amorphous InGaZnO4 with a low mass density of 5.24 g cm⁻³, Zn atom (bonded to 3 O; 2.37 Å from the defect) at an O vacancy (charge 0; the missing O was bonded to 1 Ga and 2 Zn; nearest metals Ga at 1.4 Å, Zn at 1.6 Å, Zn at 2.4 Å, Zn at 3.2 Å and In at 3.5 Å); DFT-r2SCAN (remark: not checked against measurements; a learned potential made the glass; with the core hole its sign may differ); initial-state Zn 1s core-level binding energy shift relative to the Zn average in the defect-free film 0.77 eV; ΔE_B(Zn 1s, initial state) with respect to the same site in the defect-free cell 0.12 eV